crystal  space group  method  energy of formation [eV per atom]
CaGa<sub>2</sub>Te<sub>4</sub> (calcium gallium telluride)  P4/nbm, tetragonal  r²SCAN+rVV10  -0.80
CaPb2WO6  Pc  DFT (r2SCAN)  -2.19